First-principles data

[DD-PBE0 on r2SCAN+rVV10 geometries] Ruddlesden-Popper Sr5Ti4O13 with Sr-site Ca substitution (x = 1/2 per formula unit), zero-stress equilibrium geometry, P1 symmetry (remark: not checked against measurements): computed band gap = 3.4 eV
[DFT-r2SCAN] a-In-Ga-O (cation ratio In:Ga = 1:5), Ga atom (bonded to 4 O; 4.00 Å from the defect) at an O vacancy with one H 4.1 Å away (charge +1; as H on metal; the missing O was bonded to 3 Ga; the metals nearest to the vacant site are Ga at 2.2 Å, Ga at 2.6 Å, Ga at 2.9 Å, Ga at 3.1 Å and Ga at 3.1 Å) (remark: not checked against measurements; a learned potential made the glass; without the cell's charged background, about 0.2 eV higher per unit of positive charge; with the core hole its sign may differ): initial-state Ga 1s binding-energy shift (relative to its element's mean in the defect-free film) = -0.01 eV, initial-state Ga 1s binding-energy shift (relative to the same atom without the defect) = 0.02 eV